First-principles data

compound; symmetry; method; real dielectric function ε_1(633 nm); imaginary permittivity ε″ at 633 nm
Sn4BiTe2Se; #10; r²SCAN+rVV10; -24; 38
vanadium chromium iron germanide (VCrFeGe); #216; r²SCAN; 31; 28
manganese gallium nitride (Mn6Ga2N); #123; r²SCAN; -0.38; 15
intermetallic WMo15; #65; r²SCAN; 3.9; 32
YNi4ZnSn2; R-3m; r²SCAN; -6.3; 13
Bi2Y6Sb3Te; #12; r²SCAN+rVV10; 10; 11
strontium gold nitride (Sr5Au2N2); #12; r²SCAN+rVV10; 3.6; 10
C14 V2Ta; -; r²SCAN; 7.1; 38
TiCuSn; P63/mmc; r²SCAN; 5.7; 15
intermetallic La2Ag3Ga; #44; r²SCAN; -5.3; 14
Cu2La2AsO2Se; #99; r²SCAN; 6.2; 0.94
Ni4CoFeS8; F-43m; r²SCAN; 4.8; 18